RPBE on rescaled r²SCAN geometries predicts that oxygen trapped by the carbon vacancy in AlTi2C (space group P63/mmc) (O next to 6 Ti, including the vacancy's formation, O taken from O2 gas, removed C referred to the pure element) (remark: not checked against measurements) has an energy of solution ΔE_sol (ZPE not included) of -3.00 eV and an E_sol incl. r2SCAN ZPE of -2.96 eV. r²SCAN+rVV10 on r²SCAN geometries predicts that interstitial Ru in amorphous HfO2 (charge +4, Fermi level at mid-gap, mean over cells' lowest sites) (remark: not checked against measurements; a learned potential made the glass) has an E_sol (ref. bulk Ru) of 4.23 eV and an incorporation energy relative to an isolated Ru atom of -2.44 eV. r²SCAN on r²SCAN+rVV10 geometries gives one H2 molecule in 7 at.% F-doped silica glass (SiOF) modeled as Si36F8O68 (at one cell's lowest site, centred 3.13 Å from the nearest atom of the undisturbed glass, closest contact H to O 2.92 Å) (remark: not checked against measurements; the glass is a bond-switching model) an E_sol (vs. free gas, < 0 if bound) of -0.04 eV. RPBE on rescaled r²SCAN geometries predicts that fluorine trapped by the tantalum vacancy in TaN (space group P-6m2) (F next to 2 Ta and 4 N, including the vacancy's formation, F taken from F2 gas, removed Ta referred to the pure element) (remark: not checked against measurements) has an energy of solution ΔE_sol (ZPE not included) of 1.16 eV and an E_sol incl. r2SCAN ZPE of 1.23 eV.